DFT results

[r2SCAN] Mn3CdO6 (Cmmm, orthorhombic): largest spin moment on one atom = 3.390 μB